Tm₆MnBi₂ (P6̄2m, No. 189) / r²SCAN / K_0 59 GPa
La₇As₂Se₆ (Fm3̄m, No. 225) / r²SCAN / K_0 61 GPa